Relaxed structures from a DFT study of the etch step *Zr + *OH + HF(g) + HF(g) → *Zr-F + HF(g) + H2O(g) (HF turning OH into H2O, with a second HF as the proton's relay) on hydroxylated monoclinic ZrO2(-111), with 2.3 terminal OH, 2.3 bridging OH and 2.3 H2O per nm²

They can include metastable forms, forms that only their symmetry keeps from distorting, and reference structures, such as a clean host or a free molecule. Many lattices were held, and may come from another functional. Learned potentials proposed many of the starting structures, and made any amorphous part.

A slab (1 F, 23 H, 83 O and 36 Zr atoms), relaxed in r2SCAN+rVV10 with the first 54 atoms held:
143
Lattice="11.9703 0 0 -4.9808 11.1149 0 0 0 27.5" pbc="T T F"
H 5.86 0.413 6.001
H 0.212 4.119 6
H 6.529 7.819 6
H 2.756 1.686 6.136
H 9.077 5.382 6.142
H 3.428 9.094 6.138
O 3.111 2.58 6.241
H 2.304 3.185 6.204
O -2.541 6.278 6.242
H 8.622 6.88 6.203
O 3.781 9.988 6.242
H 2.974 10.592 6.203
O 6.649 0.411 6.551
O 0.999 4.117 6.552
O 7.317 7.815 6.551
H 7.423 2.475 6.791
H 1.771 6.178 6.792
H -3.879 9.885 6.791
O 7.936 3.178 7.227
O 2.284 6.882 7.227
O -3.366 10.587 7.227
O 10.723 0.509 7.805
O 5.073 4.215 7.805
O -0.578 7.92 7.805
O 4.259 0.51 7.94
O -1.391 4.214 7.941
O 4.928 7.92 7.941
Zr 9.599 2.321 8.351
Zr 3.822 2.596 8.441
Zr 3.948 6.026 8.35
Zr -1.828 6.301 8.441
Zr -1.702 9.731 8.35
Zr 4.492 10.006 8.441
O 8.315 0.715 8.514
O 2.665 4.42 8.515
O -2.986 8.125 8.513
Zr 6.312 0.16 8.611
O 1.773 2 8.565
Zr 0.662 3.865 8.612
O 8.094 5.705 8.568
Zr 6.982 7.569 8.611
O 2.442 9.41 8.565
Zr 0.514 0.441 8.912
Zr 6.833 4.146 8.912
Zr 1.183 7.851 8.911
O 5.869 2.146 9.228
O 0.219 5.851 9.228
O 6.539 9.556 9.228
O -0.573 2.288 9.497
O 5.747 5.994 9.497
O 0.096 9.698 9.497
O 8.567 3.174 9.825
O 2.917 6.88 9.825
O -2.733 10.584 9.825
O 3.776 2.909 10.495
O -1.871 6.613 10.495
O 4.446 10.317 10.491
O 6.677 0.205 10.875
O 1.03 3.911 10.88
O 7.348 7.609 10.878
O 0.222 0.338 11.049
O 6.541 4.042 11.05
O 0.891 7.743 11.053
Zr 5.519 2.046 11.399
Zr -0.131 5.747 11.4
Zr 6.187 9.455 11.399
O 4.246 0.458 11.631
O -1.404 4.16 11.623
O 4.916 7.868 11.638
Zr -0.255 2.352 11.659
Zr 6.064 6.056 11.665
Zr 0.416 9.759 11.66
Zr 8.59 3.562 11.847
Zr 2.937 7.267 11.847
Zr -2.709 10.968 11.842
O 9.745 1.74 11.863
O 4.088 5.446 11.857
O -1.555 9.14 11.867
Zr 8.47 0.153 12.077
Zr 2.823 3.858 12.088
Zr -2.831 7.555 12.08
O 1.787 1.865 12.441
O 8.108 5.568 12.446
O 2.463 9.278 12.438
O 7.313 2.003 12.613
O 1.661 5.705 12.629
O -3.988 9.407 12.606
O 4.557 2.986 12.991
O -1.101 6.644 13.001
O 5.228 10.397 12.982
O -0.22 2.774 13.691
O 6.089 6.442 13.692
O 0.446 10.171 13.678
O 8.933 3.629 14.002
O 3.28 7.338 14.003
O -2.376 11.036 13.991
O 8.124 0.055 14.241
O -3.176 7.465 14.241
O 2.458 3.759 14.261
Zr 1.515 1.756 14.575
Zr 7.831 5.47 14.59
Zr 2.177 9.18 14.579
O 0.892 7.625 14.787
O 0.243 0.196 14.861
Zr 7.683 2.04 14.87
O 6.578 3.903 14.914
Zr 2.05 5.767 14.865
Zr -3.624 9.448 14.854
O 5.679 1.479 14.989
Zr 4.524 3.313 15.038
Zr -1.12 7.027 15.035
O 6.343 8.891 14.982
Zr 5.188 10.721 15.028
O 0.073 5.188 15.138
Zr -1.261 3.594 15.177
Zr 5.057 7.296 15.182
Zr -0.597 11.01 15.158
O 9.732 1.699 15.538
O 4.106 5.365 15.488
O -1.573 9.105 15.527
O 3.256 1.689 15.699
O -2.374 5.407 15.694
O 3.937 9.113 15.694
O 0.369 2.62 16.298
O 6.736 6.437 16.279
O 1.052 10.105 16.279
H 7.25 7.138 16.718
H 1.573 10.785 16.742
O 7.355 1.799 16.934
H 0.909 3.187 16.862
F 1.938 6.106 16.866
O -3.945 9.244 16.924
O 5.213 3.292 17.237
H 0.501 6.773 17.247
O -0.368 7.253 17.214
H -0.121 8.192 17.234
O 5.931 10.807 17.213
H 11.283 0.589 17.251
H 6.047 2.723 17.276
H 6.732 10.194 17.266
H 5.501 4.198 17.417
H 8.146 1.788 17.482
H -3.153 9.241 17.471
